* RhBe2 (Fd-3m): DFT-PBEsol E_f -0.47 eV/atom
* Li2MgF4 (Pbam): DFT-r2SCAN ρ_calc 2.79 g/cm3, formation energy with respect to competing phases 32 meV per atom, atomisation energy per atom 4.62 eV/atom
* W₂TcAlSi₅ (Fmm2): DFT-r2SCAN E_f -0.40 eV/atom
* NbW₂Al (P4₂/mmc), wavelength: 633, thickness: 10: DFT-PBEsol minimum principal-axis plasma energy ħω_p,min 2.60 eV, R(633 nm) 58 %, plasmonic figure of merit −ε′/ε″ at 633 nm 0.00, L* colour parameter 80, CIELAB a* 1, CIE 1976 colour parameter b* 2
* Nd₃HfSb₅ (P6₃/mcm): r2SCAN+rVV10 (remark: 4f levels left out) calculated E_gap 0.00 eV
* NbSb (P6̄m2): DFT-r2SCAN magnetic moment per atom 0.00 μB per atom
* Rb₂AlF₅ (P4/mmm): DFT-r2SCAN magnetic moment per atom 0.00 μB per atom
* KYS₂ (R3̄m): r2SCAN+rVV10 static dielectric constant ε0 10.6